MgZn2O3 (P3m1), -0.75% biaxial strain in the (0001) plane / PET-MAD-S 1.6 (machine-learned potential) / strain energy: 1.075 meV atom⁻¹ / mean in-plane stress σ∥ (positive = tensile): -1.970 GPa
RuNiGeSi (Pmn21), -1% uniaxial strain along [100] / r2SCAN meta-GGA / strain energy: 0.898 meV atom⁻¹ / uniaxial stress σ (positive in tension): -2.071 GPa
tetragonal ordered Ga0.5Al0.5P (P-4m2), +2.4% biaxial strain in the (110) plane / rSCAN / strain energy: 10.10 meV atom⁻¹ / mean in-plane stress σ∥ (positive = tensile): 3.246 GPa
orthorhombic AlAsBiIn (Pmm2), -2% biaxial strain in the (100) plane / RPBE / strain energy: 7.339 meV atom⁻¹ / mean in-plane stress σ∥ (positive = tensile): -1.788 GPa
rhombohedral ordered In0.6Ga0.4As (R3m), -0.8% biaxial strain in the (11-20) plane / DFT-LDA / strain energy: 1.265 meV atom⁻¹ / mean in-plane stress σ∥ (positive = tensile): -1.016 GPa
InGaO3 (R32), +4.5% shear strain between [0001] and [1-100] / DFT (PBE) / strain energy: 4.320 meV atom⁻¹ / shear stress τ: 2.659 GPa
CuAlCl4 (P-42c), +1% uniaxial strain along [001], other dimensions held / MACE-MPA-0+D3(BJ) (machine-learned potential) / strain energy: 0.199 meV atom⁻¹ / uniaxial stress σ (positive in tension): 0.258 GPa
LaH2F (P6/mmm), +1.6% uniaxial strain along [11-20], other dimensions held / SevenNet-0 (machine-learned potential) / strain energy: 1.596 meV atom⁻¹ / uniaxial stress σ (positive in tension): 1.824 GPa
ordered SiAs0.5P0.5, two-dimensional (2D) nanosheet, -2% biaxial strain in its plane / DFT (PBE) / strain energy: 8.246 meV atom⁻¹ / mean in-plane 2D stress (positive = tensile): -2.125 N/m
rhombohedral BiSbSe2Te (R3m), -1.5% biaxial strain in the (0001) plane / PET-OMat-S+D3(BJ) (machine-learned potential) / strain energy: 2.189 meV atom⁻¹ / mean in-plane stress σ∥ (positive = tensile): -0.828 GPa
AgYO2 (P63/mmc), -1.5% biaxial strain in the (11-20) plane / PET-OMAD-S (machine-learned potential) / strain energy: 5.848 meV atom⁻¹ / mean in-plane stress σ∥ (positive = tensile): -3.823 GPa
zinc blende OZn, -3% uniaxial strain along [111] / Tersoff (force field) / strain energy: 4.947 meV atom⁻¹ / uniaxial stress σ (positive in tension): -4.412 GPa
tetragonal BaO6SrZr2 (P4/mmm), -0.75% biaxial strain in the (001) plane / PET-OMAD-S+D3(BJ) (machine-learned potential) / strain energy: 1.923 meV atom⁻¹ / mean in-plane stress σ∥ (positive = tensile): -2.957 GPa
hcp Hf (P63/mmc), +0.75% biaxial strain in the (10-10) plane / PET-OMAD-S (machine-learned potential) / strain energy: 1.255 meV atom⁻¹ / mean in-plane stress σ∥ (positive = tensile): 1.260 GPa
monoclinic AlGa5N6 (Cm), +2.4% biaxial strain in the (001) plane / PET-OMAD-S (machine-learned potential) / strain energy: 16.13 meV atom⁻¹ / mean in-plane stress σ∥ (positive = tensile): 9.124 GPa
BaZnF4 (Cmc21), +1% uniaxial strain along [100], other dimensions held / CHGNet 0.3.0 (machine-learned potential) / strain energy: 0.607 meV atom⁻¹ / uniaxial stress σ (positive in tension): 1.192 GPa
Ge5SiN8 (R-3m), -2% biaxial strain in the (10-10) plane / DFT (PBEsol) / strain energy: 14.56 meV atom⁻¹ / mean in-plane stress σ∥ (positive = tensile): -12.17 GPa
hexagonal C2SiTi3 (P63/mmc), +2.4% biaxial strain in the (0001) plane, other dimensions held / MACE-MPA-0 (machine-learned potential) / strain energy: 20.64 meV atom⁻¹ / mean in-plane stress σ∥ (positive = tensile): 10.65 GPa
trigonal ordered SnS1.5Se0.5 (P3m1), +0.5% biaxial strain in the (0001) plane / optB88-vdW / strain energy: 0.479 meV atom⁻¹ / mean in-plane stress σ∥ (positive = tensile): 0.619 GPa
Sn2SSe3 (P3m1), +2% biaxial strain in the (0001) plane / PBE+D3(BJ) / strain energy: 6.918 meV atom⁻¹ / mean in-plane stress σ∥ (positive = tensile): 2.159 GPa
Al3InN4 (I4/mmm), +2.4% uniaxial strain along [001], other dimensions held / DFT (PBEsol) / strain energy: 6.332 meV atom⁻¹ / uniaxial stress σ (positive in tension): 8.705 GPa
GeSe, two-dimensional (2D) nanosheet, +0.8% uniaxial strain in its plane, at right angles to a shortest lattice vector / DFT (PBE) / strain energy: 0.381 meV atom⁻¹ / uniaxial stress (tension positive): 0.256 N/m
2H-SZn, -0.8% biaxial strain in the (0001) plane / WC / strain energy: 0.967 meV atom⁻¹ / mean in-plane stress σ∥ (positive = tensile): -1.020 GPa
monoclinic Mo2S7SeW2 (Cm), +3% biaxial strain in the (100) plane / GFN1-xTB (tight binding) / strain energy: 19.36 meV atom⁻¹ / mean in-plane stress σ∥ (positive = tensile): 5.629 GPa
orthorhombic BaO6SrTiZr (Pmm2), -2.4% uniaxial strain along [001] / PET-OMAD-S+D3(BJ) (machine-learned potential) / strain energy: 5.845 meV atom⁻¹ / uniaxial stress σ (positive in tension): -6.230 GPa
monoclinic AgCl4In (C2/m), +1.5% biaxial strain in the (100) plane, other dimensions held / DFT-LDA / strain energy: 2.471 meV atom⁻¹ / mean in-plane stress σ∥ (positive = tensile): 1.090 GPa
orthorhombic MoO6Te (Pmn21), -2% biaxial strain in the (010) plane / rev-vdW-DF2 / strain energy: 8.135 meV atom⁻¹ / mean in-plane stress σ∥ (positive = tensile): -5.272 GPa
10H-SiC (P3m1), +1.2% uniaxial strain along [1-100] / Tersoff (force field) / strain energy: 2.070 meV atom⁻¹ / uniaxial stress σ (positive in tension): 5.338 GPa
tetragonal ordered CdS0.5Se0.5 (P-4m2), +1.2% shear strain between [100] and [001] / DFT (PBEsol) / strain energy: 0.279 meV atom⁻¹ / shear stress τ: 0.288 GPa
tetragonal KLaO6TiZr (I-4), -1.5% biaxial strain in the (001) plane / PET-MAD-S 1.6 (machine-learned potential) / strain energy: 5.479 meV atom⁻¹ / mean in-plane stress σ∥ (positive = tensile): -4.637 GPa
W3MoS8 (P-6m2), +3.6% shear strain between [0001] and [11-20] / rVV10 / strain energy: 1.027 meV atom⁻¹ / shear stress τ: 0.471 GPa
orthorhombic HORb (Cmcm), +2% biaxial strain in the (001) plane / revPBE (remark: doubtful: it relaxed to a cell whose proportions differ from the given one's by over 8%) / strain energy: 1.327 meV atom⁻¹ / mean in-plane stress σ∥ (positive = tensile): 0.472 GPa